According to r2SCAN meta-GGA, Mo₄Ir₅Ge (space group P2₁) has a ΔHf of -0.29 eV per atom.
According to r2SCAN meta-GGA, Y₂Cr₂C₃ (space group C2/m) has a net magnetic moment μ of 0.00 μ_B/atom.
At the r²SCAN+rVV10 level, Pb₅Ti₆GeO₁₈ (space group P4mm) shows a theoretical band-gap energy of 1.66 eV.
At the r²SCANh level, Be₄Ga₂Ge₃SiN₁₀ (space group C2) shows a theoretical min. direct gap of 4.52 eV, a D_calc of 4.97 g/cm3 and an energy relative to competing phases of 30 meV per atom.
At the r2SCAN meta-GGA level, a (010) slab of Ba₂Si(BF₄)₂F₆ (space group C2/m) shows a surface energy of 0.27 J/m2.
At the r2SCAN meta-GGA level, a (0001) slab of NbCr₂C₂ (space group P3̄m1) shows a vacuum work function of 4.01 eV.
According to r²SCAN+rVV10, Ca₇Cd₂₅Al₁₆As₁₆S₃₂ (space group R3m) has a ΔHf of -0.96 eV per atom.
At the r2SCAN meta-GGA level, Ba₈Nb₇O₂₄ (space group P3m1) shows a G of 58 GPa.
At the r²SCAN+U level, Co₂FeSbO₆ (space group Pna2₁) shows a ΔHf of -1.53 eV per atom.
At the r²SCAN+rVV10 level, Ru₃Bi₅ (space group R3̄m) shows a ΔHf of 0.31 eV per atom.
According to r²SCAN+rVV10, CuTiS₂ (space group Fdd2) has a cell volume per atom of 16.2 Å^3/atom.
According to r²SCAN+rVV10, ScZrS₂ (space group R3̄m) has an incompressibility of 127 GPa.
At the r2SCAN meta-GGA level, Mg₂NBr (space group R3̄m) shows a G of 52 GPa and a modulus of elasticity in tension of 128 GPa.
According to r2SCAN meta-GGA, ScGa₅As (space group P1) has a net magnetic moment μ of 0.00 μ_B/atom.
At the DFT (PBEsol) level, CoMnN₂ (space group P4̄m2) shows a D_calc of 6.36 g/cm3, an energy relative to competing phases of -28 meV per atom and an electronic density of states at the Fermi level N(EF) of 0.78 per eV per atom.
According to r²SCAN+U, Ni₃O₄ (space group Cmmm) has a ΔHf of -1.06 eV per atom.
According to r2SCAN meta-GGA, TiNbMn3Fe (space group P63mc) has a G of 94 GPa and a modulus of elasticity in tension of 227 GPa.
According to r²SCAN+rVV10, LiScGeS₄ (space group P4₁22) has a cell volume per atom of 19.6 Å^3/atom.
According to r2SCAN meta-GGA, MnCoIr₂ (space group P4/mmm) has a maximum on-site magnetic moment of 3.46 μB, a net magnetization of 0.00 T, a magnitude of the spin polarization at the Fermi level of 0.00 % and an energetic preference for ferromagnetism over the lowest-lying alternative ordering of -62 meV per magnetic atom.
According to r2SCAN meta-GGA, Sr₆Ge (space group P4/nmm) has a D_calc of 2.84 g/cm3, an E_coh per atom of 2.33 eV per atom and an electronic density of states at the Fermi level N(EF) of 0.43 per eV per atom.
At the r²SCAN+rVV10 level, Rb₂SrCdI₆ (space group I4/m) shows a net magnetic moment μ of 0.00 μ_B/atom.
At the r²SCAN+U level, Fe3O4 (space group C2/m) shows a ΔHf of -1.62 eV per atom. When Fe3O4 (magnetite, Fd-3m) is measured, the formation enthalpy is -1120.9 kJ/mol (298 K).
At the r2SCAN meta-GGA level, HfAlC (space group P1̄) shows a ΔHf of -0.69 eV per atom.
At the r2SCAN meta-GGA level, a (110) slab of Cr₄CoAl₃ (space group P4/mmm) shows a vacuum work function of 4.80 eV.